At the HLE17 level, HfSn3S3Se5 [P3m1] (under biaxial strain of +2% in the (0001) plane) shows a photon energy at which the absorption coefficient reaches 10 μm⁻¹ of 1.909 eV, a reflectivity at 589 nm of 33.12 %, an optical constant n at 589 nm of 3.529, a k at 589 nm of 0.771, an optical constant n at 193 nm of 1.931 and a k at 193 nm of 2.118.
According to rMGGAC, Zr2Pd2InP [I-42d] has a photon energy at which the absorption coefficient reaches 10 μm⁻¹ of 1.188 eV, a reflectivity at 589 nm of 49.20 %, an optical constant n at 589 nm of 4.587, a k at 589 nm of 2.213, an optical constant n at 193 nm of 1.834 and a k at 193 nm of 2.276.
At the LAK level, HgMgGe2P4 [I-4] (-2.4% uniaxial strain parallel to [001]) shows a photon energy at which the absorption coefficient reaches 10 μm⁻¹ of 2.465 eV, a reflectivity at 589 nm of 32.89 %, an optical constant n at 589 nm of 3.684, a k at 589 nm of 0.136, an optical constant n at 193 nm of 1.758 and a k at 193 nm of 2.399.
According to r2SCAN, Mg2Zn3S4Te [R3m] has a photon energy at which the absorption coefficient reaches 10 μm⁻¹ of 3.855 eV, a reflectivity at 589 nm of 17.67 %, an optical constant n at 589 nm of 2.450, a k at 589 nm of 0.006, an optical constant n at 193 nm of 2.369 and a k at 193 nm of 2.007.
At the r2SCAN level, Mg4ZnHgAs4 [P3m1] (-1.5% uniaxial strain along [0001]) shows a photon energy at which the absorption coefficient reaches 10 μm⁻¹ of 1.740 eV, a reflectivity at 589 nm of 41.41 %, an optical constant n at 589 nm of 4.276, a k at 589 nm of 1.165, an optical constant n at 193 nm of 1.142 and a k at 193 nm of 2.565.
At the HSE06+D3(BJ) level, SeOCl2 [P21/m] (at 2 GPa) shows a photon energy at which the absorption coefficient reaches 10 μm⁻¹ of 4.344 eV, a reflectivity at 589 nm of 13.55 %, an optical constant n at 589 nm of 2.165, a k at 589 nm of 0.000, an optical constant n at 193 nm of 1.465 and a k at 193 nm of 1.271.
At the PBEsol level, chalcopyrite cadmium germanium phosphide shows a photon energy at which the absorption coefficient reaches 10 μm⁻¹ of 1.742 eV, a reflectivity at 589 nm of 43.93 %, an optical constant n at 589 nm of 4.309, a k at 589 nm of 1.598, an optical constant n at 193 nm of 1.373 and a k at 193 nm of 2.522. Experiment gives it a refractive index of 3.15 (chalcopyrite, at 10600 nm).
According to B3LYP, SiGe [P-4m2] has a photon energy at which the absorption coefficient reaches 10 μm⁻¹ of 3.242 eV, a reflectivity at 589 nm of 32.01 %, an optical constant n at 589 nm of 3.606, a k at 589 nm of 0.028, an optical constant n at 193 nm of 1.788 and a k at 193 nm of 3.360.
According to MN12-SX, Al2SeSCl2 [Pm] has a photon energy at which the absorption coefficient reaches 10 μm⁻¹ of 5.599 eV, a reflectivity at 589 nm of 11.05 %, an optical constant n at 589 nm of 1.996, a k at 589 nm of 0.000, an optical constant n at 193 nm of 2.982 and a k at 193 nm of 0.546.
According to r2SCAN, SnSi5N8 [Pm] (under +2.25% shear between [010] and [001]) has a photon energy at which the absorption coefficient reaches 10 μm⁻¹ of 4.864 eV, a reflectivity at 589 nm of 12.65 %, an optical constant n at 589 nm of 2.104, a k at 589 nm of 0.000, an optical constant n at 193 nm of 2.516 and a k at 193 nm of 0.428.
According to PBEsol, stannite Cu2ZnSiS4 [I-42m] (+0.8% biaxial strain in the (110) plane) has a photon energy at which the absorption coefficient reaches 10 μm⁻¹ of 2.543 eV, a reflectivity at 589 nm of 27.91 %, an optical constant n at 589 nm of 3.227, a k at 589 nm of 0.194, an optical constant n at 193 nm of 2.540 and a k at 193 nm of 1.852.
At the PBEsol level, Cu2ZnSiSe4 (copper zinc silicon selenide) [Pmn2_1] (under 2 GPa pressure) shows a photon energy at which the absorption coefficient reaches 10 μm⁻¹ of 2.280 eV, a reflectivity at 589 nm of 31.72 %, an optical constant n at 589 nm of 3.546, a k at 589 nm of 0.326, an optical constant n at 193 nm of 2.013 and a k at 193 nm of 2.191.
At the r2SCAN level, CdSnCl6 [R-3] (on the lattice of CdRhCl6) shows a photon energy at which the absorption coefficient reaches 10 μm⁻¹ of 3.531 eV, a reflectivity at 589 nm of 12.84 %, an optical constant n at 589 nm of 2.116, a k at 589 nm of 0.000, an optical constant n at 193 nm of 2.318 and a k at 193 nm of 0.555.
At the B3PW91 level, ScB3N4 [P-43m] (atomic ordering with P-43m symmetry) shows a photon energy at which the absorption coefficient reaches 10 μm⁻¹ of 5.322 eV, a reflectivity at 589 nm of 16.21 %, an optical constant n at 589 nm of 2.348, a k at 589 nm of 0.000, an optical constant n at 193 nm of 3.349 and a k at 193 nm of 0.513.
At the r2SCAN+rVV10 level, CH6N3O4Re [P-1] (under 6 GPa pressure) shows a photon energy at which the absorption coefficient reaches 10 μm⁻¹ of 4.412 eV, a reflectivity at 589 nm of 12.39 %, an optical constant n at 589 nm of 2.086, a k at 589 nm of 0.000, an optical constant n at 193 nm of 2.077 and a k at 193 nm of 0.600.
At the r2SCAN level, Hg3GeO4 [P1] shows a photon energy at which the absorption coefficient reaches 10 μm⁻¹ of 2.785 eV, a reflectivity at 589 nm of 18.59 %, an optical constant n at 589 nm of 2.516, a k at 589 nm of 0.000, an optical constant n at 193 nm of 1.740 and a k at 193 nm of 1.034.
At the DD-RSH-CAM level, TaLaMg2O6 [R-3] (under 7.5 GPa pressure) shows a photon energy at which the absorption coefficient reaches 10 μm⁻¹ of 7.316 eV, a reflectivity at 589 nm of 9.292 %, an optical constant n at 589 nm of 1.877, a k at 589 nm of 0.000, an optical constant n at 193 nm of 2.262 and a k at 193 nm of 0.000.
At the r2SCAN level, Be3Pb3S2Se4 [Cm] (+0.75% uniaxial strain parallel to [010]) shows a photon energy at which the absorption coefficient reaches 10 μm⁻¹ of 2.424 eV, a reflectivity at 589 nm of 28.75 %, an optical constant n at 589 nm of 3.278, a k at 589 nm of 0.319, an optical constant n at 193 nm of 1.793 and a k at 193 nm of 1.924.
At the r2SCAN level, PtHfSr2O6 [Fm-3m] shows a photon energy at which the absorption coefficient reaches 10 μm⁻¹ of 4.122 eV, a reflectivity at 589 nm of 16.09 %, an optical constant n at 589 nm of 2.340, a k at 589 nm of 0.000, an optical constant n at 193 nm of 2.466 and a k at 193 nm of 1.258.
At the PBEsol level, BiF3 (bismuth trifluoride) [P6_3/mmc] shows a photon energy at which the absorption coefficient reaches 10 μm⁻¹ of 5.238 eV, a reflectivity at 589 nm of 12.30 %, an optical constant n at 589 nm of 2.080, a k at 589 nm of 0.000, an optical constant n at 193 nm of 2.608 and a k at 193 nm of 1.474. When BiF3 (cubic, Fm-3m) is measured, the refractive index is 1.74 (at 589 nm).
According to rev-vdW-DF2, shcherbinaite (vanadium(V) oxide) has a photon energy at which the absorption coefficient reaches 10 μm⁻¹ of 2.281 eV, a reflectivity at 589 nm of 28.67 %, an optical constant n at 589 nm of 3.303, a k at 589 nm of 0.071, an optical constant n at 193 nm of 1.974 and a k at 193 nm of 1.821. In the lab, it shows a refractive index of 2.42.
According to r2SCAN, ZnTa2O6 (zinc tantalate) [P4_2/mnm] has a photon energy at which the absorption coefficient reaches 10 μm⁻¹ of 3.956 eV, a reflectivity at 589 nm of 16.56 %, an optical constant n at 589 nm of 2.372, a k at 589 nm of 0.000 and an optical constant n at 193 nm of 1.858.
At the DD-r2SCANH level, Al3B3N3SbP2 [P31m] (under biaxial strain of -0.75% in the (0001) plane) shows a photon energy at which the absorption coefficient reaches 10 μm⁻¹ of 3.408 eV, a reflectivity at 589 nm of 23.65 %, an optical constant n at 589 nm of 2.891, a k at 589 nm of 0.069, an optical constant n at 193 nm of 2.515 and a k at 193 nm of 1.703.
At the HSE06 level, SnGe3Se3Te [Amm2] shows a photon energy at which the absorption coefficient reaches 10 μm⁻¹ of 1.149 eV, a reflectivity at 589 nm of 61.89 %, an optical constant n at 589 nm of 5.392, a k at 589 nm of 3.967, an optical constant n at 193 nm of 1.242 and a k at 193 nm of 1.857.